| Compound | System | Functional | Remark | Result |
|---|---|---|---|---|
| a-Si2N2O | reaction Si-N + CH3OH → Si-OCH3 + H-N of one molecule with one Si-N bond, at one 1.74 Å Si–N bond selected for a low-energy product, attacked Si coordinated by 1 O and 3 N, leaving N by 3 Si at 115° and 121° to that bond | PBE0-D3(BJ) on r²SCAN+rVV10 geometries | barely checked against measurements; a learned potential made the glass; other bonds change too; probably about 0.2 eV too low, to judge by coupled cluster on molecules; includes the molecule's move from another atom, where it may react more easily; the attacked bond doesn't fully break | barrier to reaction from the molecule's energetically most favourable state beside the bond 1.70 eV |
| amorphous InGaZnO4 | In atom (with a share of the trapped electrons; neighbours O at 2.07, 2.22 and 2.28 Å; nearest metal Zn at 3.05 Å; 2.08 Å from the defect) at an O vacancy holding one H (charge -1; as H on metal; the missing O was bonded to 3 In and 1 Zn; nearest metals In at 2.1 Å, In at 2.1 Å, In at 2.4 Å, Zn at 2.4 Å and Zn at 3.0 Å) | HSE06 on r²SCAN geometries | such values missed their lab check, which had only other elements; a learned potential made the glass; it may ionize in a larger cell; metals trap two of the electrons, and in HSE06 such forms are almost never as stable as charge +1 | C_Q(¹¹⁵In) -385 MHz; quadrupolar asymmetry parameter ηQ 0.36 |